{"formula": "anatase TiO2", "case": "nickel at the titanium position, charge 0, atom: O with 1 Ni at 1.87 Å and 2 Ti at 1.94 Å, 1.9 Å from the defect", "xc": "r²SCAN", "remark": "metastable, as the same atoms form a lower defect", "Bader charge of O (ground state) [e]": -1.03, "change in the Bader charge of O (from the perfect crystal) [e]": 0.14}
{"formula": "hydroxylated bixbyite In2O3(111), with 3.4 bridging OH per nm²", "case": "surface O atom (bonded to 2 H and In; donating 2 H bonds to O; 0.7 Å above the adsorbate-free surface's top heavy atom) beside reacted hexafluoroacetylacetone (enol) (split into C5HF6O2 (on In) and H (on O)), coverage 0.56 per nm²", "xc": "r2SCAN on r2SCAN+rVV10 geometries", "remark": "other products may be lower", "Bader charge of O (ground state) [e]": -1.32, "Bader charge of O (with the core hole, counting its charge) [e]": -0.87}
{"formula": "monoclinic ZrO2(-111) hydroxylated to 4.5 bridged OH groups/nm²", "case": "O atom (bonded to O and 3 Zr of the surface) of adsorbed atomic O, surface coverage 0.75 nm⁻²", "xc": "r2SCAN on r2SCAN+rVV10 geometries", "remark": "a bond of the surface opens; less sure, as electrons probably drifted into a level that the hole pulls down", "Bader charge of O (with the core hole, counting its charge) [e]": -0.44, "adsorbate's gain of Bader electrons with the core hole (which overstates the charge transfer)": 0.70}
{"formula": "hydroxylated hexagonal La2O3(0001), with 10.0 OH per nm²", "case": "surface O atom (bonded to 5 La; 3.3 Å below the adsorbate-free surface's top heavy atom) beside reacted F2 (split into 2 × F (on La)), coverage 0.83 per nm²", "xc": "r2SCAN on r2SCAN+rVV10 geometries", "remark": "one of several forms of this termination; the surface is metastable, as it has a lower form; other products may be lower; a little less sure, as it converged slowly", "Bader charge of O (with the core hole, counting its charge) [e]": -0.85}
{"formula": "m-HfO2", "case": "tin–copper defect pair (Sn_Hf–Cu_i), in the q = -1 charge state", "xc": "r²SCAN", "Bader charge of O (mean over 3 atoms 2.1 Å from the defect's centre) [e]": -1.30, "Bader charge of O (one atom 2.5 Å from the defect's centre) [e]": -1.33, "Bader charge of O (mean over 2 atoms 2.9 Å from the defect's centre) [e]": -1.30, "Bader charge of Hf (one atom 3.0 Å from the defect's centre) [e]": 2.64, "Bader charge of O (mean over 2 atoms 3.1 Å from the defect's centre) [e]": -1.33, "Bader charge of Hf (one atom 3.2 Å from the defect's centre) [e]": 2.63}
{"formula": "monoclinic Ga2O3", "case": "germanium–hydrogen defect pair (Ge_Ga–H_i), defect charge 0, Ga site with CN = 4, host d(Ga–O) = 1.84–1.87 Å", "xc": "r²SCAN", "Bader charge of O (mean over 3 atoms 1.9 Å from the defect's centre) [e]": -1.30, "Bader charge of Ga (one atom 2.2 Å from the defect's centre) [e]": 1.89, "Bader charge of O (mean over 2 atoms 2.6 Å from the defect's centre) [e]": -1.29, "Bader charge of O (mean over 2 atoms 2.8 Å from the defect's centre) [e]": -1.29, "Bader charge of Ga (mean over 2 atoms 2.9 Å from the defect's centre) [e]": 2.00, "Bader charge of Ga (one atom 3.2 Å from the defect's centre) [e]": 1.99}
{"formula": "bare MgO(100) surface", "case": "surface O atom (bonded to 4 Mg, and to Ta of the adsorbate; 0.7 Å above the adsorbate-free surface's top heavy atom) beside intact adsorbed TaCl5, surface coverage 0.71 nm⁻²", "xc": "r2SCAN on r2SCAN+rVV10 geometries", "remark": "a bond of the surface opens", "Bader charge of O (ground state) [e]": -1.40, "Bader charge of O (with the core hole, counting its charge) [e]": -0.87}
{"formula": "hydroxylated α-Al2O3(0001) (15.3 bridging OH/nm²)", "case": "surface O atom (bonded to H and 2 Al, and to Al of the adsorbate; 0.1 Å above the adsorbate-free surface's top heavy atom) beside the adsorbed product of the step O-H* + O-AlMe(OiPr)* → (O)2Al(OiPr)* + CH4 (earlier: AlMe2(OiPr) monomer binds at O-H and loses Me as CH4), surface coverage 0.73 nm⁻²", "xc": "r2SCAN on r2SCAN+rVV10 geometries", "remark": "the product may have lower forms", "Bader charge of O (ground state) [e]": -1.53, "Bader charge of O (with the core hole, counting its charge) [e]": -0.94}
{"formula": "hafnon (HfSiO4)", "case": "fluorine–vacancy defect pair (F_O–Vac_Hf), in the q = -1 charge state", "xc": "r²SCAN", "Bader charge of O (mean over 2 atoms 2.4 Å from the defect's centre) [e]": -1.44, "Bader charge of O (mean over 2 atoms 2.5 Å from the defect's centre, the lower in value of 2 sorts there) [e]": -1.45, "Bader charge of O (one atom 2.5 Å from the defect's centre, the higher in value of 2 sorts there) [e]": -0.79, "Bader charge of Si (one atom 2.6 Å from the defect's centre) [e]": 3.20, "Bader charge of Si (one atom 2.9 Å from the defect's centre) [e]": 3.19, "Bader charge of Hf (one atom 2.9 Å from the defect's centre) [e]": 2.73}
{"formula": "α-quartz SiO2", "sg": "P3221", "case": "B on Si's site next to interstitial Cu, charge 0, atom: O with 1 B at 1.52 Å, 1 Si at 1.62 Å and 1 Cu at 2.04 Å, 1.5 Å from the defect", "xc": "r²SCAN", "Bader charge of O (ground state) [e]": -1.58, "change in the Bader charge of O (from the perfect crystal) [e]": 0.05}